Simulation summary

| Crystal | Case | Method | Remark | Result |
|---|---|---|---|---|
| bare Cu(111) surface | reaction C4H10N* + H2 → BuNH2 + H* at a full inhibitor layer of butylamine (bound by BuNH2 → C4H10N* + ½ H2; 6.1 per nm²), 1.48 nm² surface unit cell, gas-phase pressure of 10 Pa | transition-state theory on rev-vdW-DF2//r2SCAN+rVV10 | r2SCAN+rVV10 missed its lab check on layers' densities and losses; a higher saddle may lie on the way; an unconfirmed saddle; the saddle may be that of another motion; with estimated vibrations | log10 of the net turnover frequency in s⁻¹ at 150 °C, neglecting competing reactions -6.4; log10 of the net turnover frequency in s⁻¹ at 250 °C, neglecting competing reactions -4.5; log10 of the net turnover frequency in s⁻¹ at 350 °C, neglecting competing reactions -3.1; log10 of the net turnover frequency in s⁻¹ at 450 °C, neglecting competing reactions -2.1 |
| a-HfO$_2$ with a surface OH coverage of 6.7 per nm² | reaction [C2H5O]* + HfI4 → I* + [C2H5O]HfI3 at a full inhibitor layer of ethanol (bound by EtOH + OH* → C2H5O* + H2O; 5.9 per nm²), 1.19 nm² surface unit cell, gas-phase pressure of 10 Pa | transition-state theory on rev-vdW-DF2//r2SCAN+rVV10 | not checked against measurements; from a constrained structure, not a true saddle; in the adsorbed product the ligand only bridges to the surface; one patch of a glass that a learned potential made; other bonds change too; the products lie above the transition state; with estimated vibrations | log10 of the net turnover frequency in s⁻¹ at 150 °C, neglecting competing reactions -3.2; log10 of the net turnover frequency in s⁻¹ at 250 °C, neglecting competing reactions -3.0; log10 of the net turnover frequency in s⁻¹ at 350 °C, neglecting competing reactions -2.8 |
| AlN(0001), with NH2 on three in four of the top Al atoms and NH3 on the rest, carrying the product of N-H* + Ru(EtCp)2 → N-Ru(EtCp)* + EtCpH | reaction Ru(EtCp)* + H2 → RuH* + EtCpH, 1.00 nm² surface unit cell, gas-phase pressure of 10 Pa | transition-state theory on rev-vdW-DF2//r2SCAN+rVV10 | not checked against measurements; a higher saddle may lie on the way; a structure isn't fully relaxed; the polar slab has an unscreened field; the precursor's own reaction is doubtful; the product can fall back, so it assumes a further step that takes 1 s; the reference surface relaxed to a lower form | log10 of the net turnover frequency in s⁻¹ at 150 °C, neglecting competing reactions -24.2; log10 of the net turnover frequency in s⁻¹ at 250 °C, neglecting competing reactions -21.7; log10 of the net turnover frequency in s⁻¹ at 350 °C, neglecting competing reactions -19.8; log10 of the net turnover frequency in s⁻¹ at 450 °C, neglecting competing reactions -16.4 |
| bare Ru(0001) | reaction Hf(NMe2)4 → Hf(NMe2)3* + NMe2* (Hf(NMe2)4 = tetrakis(dimethylamido)hafnium) at a full inhibitor layer of thiophene (bound by thiophene → C4H4S*; 2.5 per nm²), 1.57 nm² cell, gas at 10 Pa | transition-state theory on r2SCAN+rVV10 | not checked against measurements; from a constrained structure, not a true saddle; with estimated vibrations | log10 of the net turnover frequency in s⁻¹ at 150 °C, neglecting competing reactions -25.3; log10 of the net turnover frequency in s⁻¹ at 250 °C, neglecting competing reactions -21.7; log10 of the net turnover frequency in s⁻¹ at 350 °C, neglecting competing reactions -19.3 |
| a-SiO$_2$ with a surface OH coverage of 4.1 per nm² | reaction O-H* + TiCl4 → O-TiCl3* + HCl at a full inhibitor layer of bis(dimethylamino)dimethylsilane (bound by SiMe2(NMe2)2 + H* → SiC4H12N* + C2H7N; 2.1 per nm²), 1.45 nm² surface unit cell, gas-phase pressure of 10 Pa | transition-state theory on r2SCAN+rVV10 | not checked against measurements; one patch of a glass that a learned potential made; the slab has a lower form; with estimated vibrations | log10 of the net turnover frequency in s⁻¹ at 150 °C, neglecting competing reactions 1.1; log10 of the net turnover frequency in s⁻¹ at 250 °C, neglecting competing reactions 0.8; log10 of the net turnover frequency in s⁻¹ at 350 °C, neglecting competing reactions 0.6 |
| Si(100)-(2×1), with one H on each dimer atom | reaction Si-H* + B2H6 → Si-B2H5* + H2, 1.18 nm² cell, gas at 10 Pa | transition-state theory on ωB97M-V//r2SCAN+rVV10 | r2SCAN+rVV10 missed its lab check on sticking probabilities; a lower path may exist; other bonds change too | log10 of the net turnover frequency in s⁻¹ at 150 °C, neglecting competing reactions -15.9; log10 of the net turnover frequency in s⁻¹ at 250 °C, neglecting competing reactions -12.4; log10 of the net turnover frequency in s⁻¹ at 350 °C, neglecting competing reactions -10.0; log10 of the net turnover frequency in s⁻¹ at 450 °C, neglecting competing reactions -8.2 |
| TiN (100), bare | reaction HfCl4 → HfCl3* + Cl* at a full inhibitor layer of aniline (bound by aniline → C6H6N* + ½ H2; 4.5 per nm²), less one molecule per cell,, 1.78 nm² surface unit cell, gas-phase pressure of 10 Pa | transition-state theory on r2SCAN+rVV10 | not checked against measurements; from a constrained structure, not a true saddle; the top may be a constrained point on the way into the layer; with estimated vibrations | log10 of the net turnover frequency in s⁻¹ at 150 °C, neglecting competing reactions 1.7; log10 of the net turnover frequency in s⁻¹ at 250 °C, neglecting competing reactions 1.4; log10 of the net turnover frequency in s⁻¹ at 350 °C, neglecting competing reactions 1.3 |
| amorphous Si3N4 with 4.3 NH2 and 4.3 NH per nm² | reaction [C6H4N3]* + HfCp(NMe2)3 → NMe2* + [C6H4N3]Hf(C5H5)(NMe2)2 (HfCp(NMe2)3 = (cyclopentadienyl)tris(dimethylamido)hafnium) at a full inhibitor layer of benzotriazole (bound by benzotriazole + NH2* → C6H4N3* + NH3; 3.4 per nm²), less one molecule per cell,, 1.16 nm² cell, gas at 10 Pa | transition-state theory on HSE06-D3(BJ)//r2SCAN+rVV10 | not checked against measurements; its edge-sharing tetrahedra may be unusually reactive; one patch of a glass that a learned potential made; the slab has a lower form; with estimated vibrations | log10 of the net turnover frequency in s⁻¹ at 150 °C, neglecting competing reactions -25.3; log10 of the net turnover frequency in s⁻¹ at 250 °C, neglecting competing reactions -21.7; log10 of the net turnover frequency in s⁻¹ at 350 °C, neglecting competing reactions -19.2 |
| a-Al$_2$O$_3$ with 7.2 F/nm² | reaction aniline → NHPh* + H* (by N-H scission), 1.11 nm² surface unit cell, gas-phase pressure of 10 Pa | transition-state theory on ωB97M-V//r2SCAN+rVV10 | r2SCAN+rVV10 missed its lab check on sticking probabilities; includes a rearrangement of the surface; one patch of a glass that a learned potential made; the product can fall back, so it assumes a further step that takes 1 s; the slab has a lower form; with estimated vibrations | log10 of the net turnover frequency in s⁻¹ at 150 °C, neglecting competing reactions -18.4; log10 of the net turnover frequency in s⁻¹ at 250 °C, neglecting competing reactions -14.9; log10 of the net turnover frequency in s⁻¹ at 350 °C, neglecting competing reactions -12.5; log10 of the net turnover frequency in s⁻¹ at 450 °C, neglecting competing reactions -11.2 |
| bare Mo(110) surface | reaction MoCl5 → MoCl4* + Cl* at a full inhibitor layer of bis(dimethylamino)dimethylsilane (bound by SiMe2(NMe2)2 → SiC6H17N2* + ½ H2; 2.0 per nm²), 1.54 nm² surface unit cell, gas-phase pressure of 10 Pa | transition-state theory on rev-vdW-DF2//r2SCAN+rVV10 | not checked against measurements; from a constrained structure, not a true saddle; other bonds change too; the adsorbed precursor is ionized, so this holds only at about one per cell; the inhibitors move aside, over an unknown barrier; with estimated vibrations | log10 of the net turnover frequency in s⁻¹ at 250 °C, neglecting competing reactions 4.1; log10 of the net turnover frequency in s⁻¹ at 400 °C, neglecting competing reactions 4.1; log10 of the net turnover frequency in s⁻¹ at 550 °C, neglecting competing reactions 4.0 |
| amorphous WO$_3$, OH coverage 4.1 nm⁻² (native WOx model) | reaction O-H* + MoO2Cl2 → O-MoO2Cl* + HCl at a full inhibitor layer of acetic acid (bound by AcOH + OH* → C2H3O2* + H2O; 3.4 per nm²), less one molecule per cell,, 1.46 nm² surface unit cell, gas-phase pressure of 10 Pa | transition-state theory on optB88-vdW//r2SCAN+rVV10 | not checked against measurements; a structure isn't fully relaxed; one patch of a glass that a learned potential made; with estimated vibrations | log10 of the net turnover frequency in s⁻¹ at 250 °C, neglecting competing reactions -0.7; log10 of the net turnover frequency in s⁻¹ at 400 °C, neglecting competing reactions -0.6; log10 of the net turnover frequency in s⁻¹ at 550 °C, neglecting competing reactions -0.5 |
| bare Pt(111) surface | reaction MoCl5 → MoCl4* + Cl* at a full inhibitor layer of acetic acid (bound by AcOH → C2H3O2* + ½ H2; 7.2 per nm²), 1.67 nm² surface unit cell, gas-phase pressure of 10 Pa | transition-state theory on r2SCAN+rVV10 | not checked against measurements; a surface atom is drawn up, over an unknown barrier; an inhibitor lifts off the surface, over an unknown barrier; an unconfirmed saddle; each molecule is taken to wait as the bound ion; includes a rearrangement of the surface; the adsorbed precursor is ionized, so this holds only at about one per cell; the inhibitors move aside, over an unknown barrier; the product can fall back, so it assumes a further step that takes 1 s; with estimated vibrations | log10 of the net turnover frequency in s⁻¹ at 250 °C, neglecting competing reactions -13.2; log10 of the net turnover frequency in s⁻¹ at 400 °C, neglecting competing reactions -12.7; log10 of the net turnover frequency in s⁻¹ at 550 °C, neglecting competing reactions -12.8 |